formula	symmetry	system	theory	atomic volume [Å3/atom]
terbium iron silicide Tb3Fe2Si3	Cmcm	-	r²SCAN	19.0
europium titanium chromium arsenide EuTiCr3As5	P63mc	-	r²SCAN	18.7
chromium zinc carbide Cr2ZnC	P63/mmc	-	r²SCAN	11.3
sodium ruthenium oxide NaRuO3	Pnma	-	r²SCAN	10.6
hafnium tin oxide HfSn2O6	I4/mmm	-	r²SCAN+rVV10	10.8
lanthanum osmium oxide La3OsO7	Cmcm	-	r²SCAN	15.0
calcium zirconium sulfide CaZr2S3	P63/mmc	-	r²SCAN	19.0
CoAl2Si	P212121	-	r²SCAN	13.4
Cu3In2Sb4	P3	-	r²SCAN+rVV10	25.6
strontium scandium oxide SrScO2	C2/m	-	r²SCAN	18.5
BeSiSb2	I-42d	-	r²SCAN+rVV10	24.3
SrZnTi2N4	P213	-	r²SCAN	14.2
manganese titanium nitride MnTiN2	P2/c	-	SCAN	10.0
barium silver tungsten telluride Ba2Ag2WTe5	P1	-	r²SCAN	31.7
Sc9Au10Mg9Si8S36	P1	spin-restricted	r²SCAN+rVV10	20.3
iron cobalt beryllium silicide Fe4CoBe2Si	I4/mcm	-	r²SCAN	10.5